Computed values

1. Fe1 Mg1 O4 Si1 (space group Imm2): PBEsol maximum local moment m$_{max}$ 3.30 μ_B, magnetization 0.00 T, ferromagnetic stabilization energy relative to the lowest competing magnetic order -12 meV per magnetic atom
2. Cl2 F2 K1 V1 (space group P4/mbm): r2SCAN+U calculated energy gap 1.6 eV
3. Sc1 Si2 Yb2 (space group P4/mbm): r2SCAN (remark: the magnetic order is undecided) maximum local moment m$_{max}$ 0.23 μ_B, magnetization 0.00 T, absolute spin polarisation at the Fermi level 0.0 %, ferromagnetic stabilization energy relative to the lowest competing magnetic order -2 meV per magnetic atom
4. In1 Sb1 Te1 Zn1 (space group Pmn2$_{1}$): r2SCAN+rVV10 volume 31 Å3/atom
5. Li4 Na2 S3 (space group I4/mmm): r2SCAN+rVV10 magnetic moment per atom 0.0 μ_B/atom
6. Fe1 Si1 Sr1 (space group P4/nmm): r2SCAN mass density 3.94 g cm⁻³, energy relative to competing phases 114 meV atom⁻¹, energy of cohesion 3.97 eV atom⁻¹, electronic density of states at the Fermi level N(E$_{F}$) 0.48 per eV per atom
7. C3 K3 N3 Pd1 (space group P$\bar{6}$2m): r2SCAN volume 22 Å3/atom
8. Mn5 Sb1 Te8 (space group P3m1): HSE06 calculated minimum direct energy gap 0.77 eV
9. Au1 Se2 Y1 (space group Pnnm): r2SCAN+rVV10 enthalpy of formation -1.3 eV atom⁻¹
10. H1 K3 O4 V1 (space group P2$_{1}$/m): r2SCAN+U+rVV10 volume 15 Å3/atom
11. alpha-caustic soda: r2SCAN+rVV10 calculated minimum direct energy gap 3.72 eV
12. Fe2 P2 Ti1 (space group P$\bar{3}$m1): r2SCAN volume 14 Å3/atom
13. Al2 Cr1 Ga1 O6 (space group Cmc2$_{1}$): r2SCAN+U enthalpy of formation -2.8 eV atom⁻¹
14. Au2 Cl1 Cs3 (space group Cmcm): r2SCAN+rVV10 calculated energy gap 1.7 eV
15. LiOsWO6 (space group P321): HSE06 volume 10 Å3/atom
16. CaIn2As2 (space group R-3m): r2SCAN+rVV10 enthalpy of formation -0.8 eV atom⁻¹
17. Bi1 Hf2 O6 Tl1 (space group Pmc2$_{1}$): r2SCAN enthalpy of formation -2.7 eV atom⁻¹
18. Al1 K1 S4 Si1 (space group I$\bar{4}$): HSEsol magnetic moment per atom 0.0 μ_B/atom
19. Hf1 O4 Rb2 Sr1 (space group P2/c), compare: mixture: LDA volume V calculated within the local density approximation (LDA) 16.13 Å3/atom, energy of formation ΔE$_{f}$ (DFT-LDA) -2.839 eV atom⁻¹
20. Ra(N$_{3}$)$_{2}$ (radium azide) (space group P2$_{1}$/m): r2SCAN volume 17 Å3/atom
21. Ba1 Ge4 Rh4 (space group I4/m), spin-paired calculation: r2SCAN volume 21 Å3/atom
22. I2 S6 Se2 (space group Cm): r2SCAN+rVV10 calculated energy gap 2.0 eV
23. VS (vanadium(II) sulfide) (space group P6$_{3}$/mmc): r2SCAN+rVV10 calculated minimum direct energy gap 1.22 eV
24. Na3 Ni2 O6 Sb1 (space group C2/m): r2SCAN+U volume 11 Å3/atom